DFT results

Task: estimate the PET-OMat-S (machine-learned potential) result for Rh3Co4Ti [Pmm2].
Answer: enthalpy of formation -0.11 eV/atom

Task: estimate the DFT-HSE06 result for the RaAg$_2$SnS$_4$ (010) surface [I222, no. 23] (14.5-Å-thick slab).
Answer: calculated E$_g$^dir 2.119 eV

Q: What does v2-sregTM give for neutral Sn on the Rh site (Sn$_\text{Rh}$) in CaRh$_3$Sn$_2$ [P6mm, no. 183] (36-atom simulation cell)?
A: The DOS within ~0.4 eV of E$_F$ is 0.409 states/eV per atom.

Task: estimate the DFT-PBEsol result for Sc4Te4Se [C2/m].
Answer: enthalpy of formation -1.35 eV/atom